DFT results

TaRuCoZn [F-43m, cubic]; PBEsol; B0: 241 GPa
BaSrAg [I4mm]; HSE06; B0: 16 GPa
cesium calcium iodide [Cmcm, orthorhombic]; HSE06; B0: 13 GPa
Mg2BeTe3 [Cc]; MACE-MPA-0 (machine-learned potential); B0: 49 GPa
Al2Si2TeS [P2/m]; optPBE-vdW; B0: 31 GPa
GeZr4S3Se7 [P3m1, trigonal]; SevenNet-l3i5+D3(BJ) (machine-learned potential); B0: 35 GPa
ZrRuRh2B [P4/mmm, tetragonal]; MACE-MPA-0 (machine-learned potential); B0: 230 GPa
ordered In0.5Al0.5Te [Pnma, orthorhombic]; PBEsol; B0: 20 GPa
Y2AgAuTe [P-6m2, hexagonal]; MACE-MPA-0 (machine-learned potential); B0: 64 GPa
TaMoRu4Rh2 [P4/mmm, tetragonal]; PET-OMat-S (machine-learned potential); B0: 271 GPa
V2CuAl [P4/mmm, tetragonal]; HISS; B0: 174 GPa
Ba3Zr2SnO9 [P-3m1, trigonal]; PET-OMAD-S (machine-learned potential); B0: 152 GPa
ordered AlP0.8As0.2 [I-4m2, tetragonal]; GFN1-xTB (tight binding); B0: 69 GPa
BaTa2As2O11 [R-3m, rhombohedral]; PBEsol; B0: 80 GPa
wurtzite gallium phosphide; r²SCAN; B0: 88 GPa; vs experiment: GaP (zincblende, F-43m): bulk modulus 88.7 GPa
Nb4ZnSiC2 [P-6m2]; PBEsol; B0: 190 GPa